According to r2SCAN, carbon at the asymmetric Σ75 (3 4̄ 0)/(2 1̄1 10) grain boundary with 52.2° misorientation in body-centered cubic molybdenum (lowest-energy configuration from the search, coverage 1.34 nm⁻²) (remark: not checked against measurements) has a mean segregation energy per solute atom from the most favorable site in bulk Mo, negative if bound of -2.29 eV.